Calculated properties

Task: estimate the r2SCAN+rVV10 result for the reaction BuSH → SBu* + H* (by S-H scission, opening one of the surface's Si-Si bonds; BuSH = butanethiol) on Si(100)-(2×1), with one NH2 and one H on each dimer, and every NH2 on the same side of the row (1.18 nm² cell).
Answer: d_TS(H–Si) of the bond formed in the reaction 2.18 angstrom, d_TS(S–Si) of the bond formed in the reaction 2.42 angstrom, d_TS(S–H) of the bond cleaved in the reaction 1.40 angstrom, Si-Si separation in the transition state, bond broken in the reaction 3.21 angstrom and TS imaginary frequency (lower bound) 452 cm-1